DFT results

At the DFT-PBE level, LaAuBi (No. 194) (NM calculation) shows a cell volume per atom of 28.9 Å^3/atom. At the r2SCAN+rVV10 level, NbSiSe4Br4 (No. 2) shows a cell volume per atom of 30.1 Å^3/atom. At the r2SCAN+U level, NaNi2O4 (Imma) shows a formation energy per atom of -1.07 eV/atom. At the PBEsol+DMFT at 600 K with a fixed double counting level, Ti4O5 (No. 87) (double counting: fixed, kelvin: 600) shows a magnetic-ion PDOS normalized to the total DOS at the poorer DMFT gap edge (0 when the gap is absent or determined by a wide band) of 0.0 %. According to r2SCAN+rVV10, CsRb2TaTe5 (No. 1) has a magnetization M of 0.00 μB/atom. According to r2SCAN+U, Fe3TiO6 (No. 8) has a magnetization M of 0.40 μB/atom. At the DFT-PBE level, chalcopyrite BeSiAs2 shows a theoretical density of 4.02 g/cc, an energy relative to the most stable decomposition products of -92 meV/atom and a cohesive energy of 3.77 eV/atom. According to DFT-r2SCAN, Li2RhP (P63/mmc) has a formation energy per atom of -0.66 eV/atom. At the DFT-PBE level, ScGaO3 (No. 148) shows a magnetization M of 0.00 μB/atom. At the r2SCAN+U level, SrLaCoFeO6 (No. 146) shows a maximum magnetic moment on an individual atom of 3.76 μ_B, a volume magnetization μ_0M of 0.61 T and a ferromagnetic stabilization energy relative to the lowest competing magnetic order of 62 meV per magnetic atom. At the DFT-HSE06 level, RbInSn2Br6 (No. 26) shows a calculated E_g (direct) of 2.04 eV. At the DFT-PBE level, HfZrIrGe (No. 59) shows a magnetization M of 0.00 μB/atom. At the DFT-r2SCAN level, Na6Ga5As5O3 (No. 160) shows a formation energy per atom of -0.99 eV/atom. At the DFT-HSE06 level, Li2S (No. 129) shows a calculated band gap E_g of 4.48 eV. Experiment gives KI (Fm-3m) a density of 3.13 g/cm³ (B1) and a cohesive energy of 2.69 eV per atom. According to DFT-r2SCAN, KI (No. 225) has a theoretical density of 3.09 g/cc and a cohesive energy of 2.76 eV/atom. At the r2SCAN+rVV10 level, CsAu3Tl2As2 (No. 166) shows a theoretical density of 9.84 g/cc, an energy relative to the most stable decomposition products of 21 meV/atom and a cohesive energy of 3.12 eV/atom. According to DFT-PBE, MoNiAs2 (No. 11) has a theoretical density of 8.16 g/cc, an energy relative to the most stable decomposition products of 28 meV/atom, a cohesive energy of 4.50 eV/atom and a density of states at the Fermi energy of 0.60 per eV per atom. At the DFT-HSE06 level, KTi3Cl6 (No. 162) shows a calculated band gap E_g of 0.48 eV. At the optB86b-vdW level, HgIBr (Cmc21) shows a formation energy per atom of -0.33 eV/atom. At the DFT-HSE06 level, HgZnGeS4 (No. 82) shows a magnetization M of 0.00 μB/atom. According to DFT-r2SCAN, AgBi2VO6 (No. 4) has a bulk modulus B of 67 GPa. According to r2SCAN+rVV10, Tl2ScInTe4 (No. 121) has a magnetization M of 0.00 μB/atom. At the r2SCAN+rVV10 level, BaTeCl6 (No. 176) shows a formation energy per atom of -1.55 eV/atom. According to DFT-HSE06, Ba2BiTaO6 (C2/m) has a cell volume per atom of 15.7 Å^3/atom. According to r2SCAN+rVV10, CsC2N3 (P1) has a rigidity modulus of 13 GPa and an elastic modulus of 33 GPa. According to the RPA on formation and cohesion (on PBEsol's orbitals), PtAl3 (No. 63) has a RPA-calculated E_form of -0.68 eV/atom. According to DFT-HSE06, LaYAl2O6 (R32) has a calculated E_g (direct) of 6.28 eV, a theoretical density of 5.98 g/cc and an energy relative to the most stable decomposition products of 36 meV/atom. According to DFT-r2SCAN, Cs2TeO3 (No. 150) has a magnetization M of 0.00 μB/atom. At the r2SCAN+rVV10 level, Rb4PdSb4 (No. 12) shows a formation energy per atom of -0.52 eV/atom. At the r2SCAN+U level, K2CoI3Br (No. 4) shows a cell volume per atom of 45.9 Å^3/atom. According to DFT-r2SCAN, TlCrO3 (R3c) has a calculated band gap E_g of 0.29 eV. At the DFT-PBEsol level, VRuP (No. 59) (remark: the magnetic order is undecided) shows a magnetization M of 0.00 μB/atom.